crystal & system & theory & remark & quadrupole coupling C_Q of ¹⁷O [MHz] \\
\hline
amorphous-phase InGaZnO₄ & O atom (bonded to 2 Ga and 2 Zn; 2.68 Å from the defect) at an O vacancy holding one H (charge +1; as H on metal; the missing O was bonded to 2 Ga and 1 Zn; nearest metals Zn at 2.2 Å, Ga at 2.2 Å, Ga at 2.4 Å, Zn at 2.8 Å and Ga at 3.2 Å) & HSE06 on r2SCAN geometries & such values missed their lab check; a learned potential made the glass & -3.03 \\